Calculated properties

[LDA] vanadium carbide (Fm3̄m, no. 225), on the lattice of NbC: calculated band gap = 0.00 eV; vs experiment: unstrained VC (NaCl type, Fm-3m): band gap = 0 eV (a metal, no gap)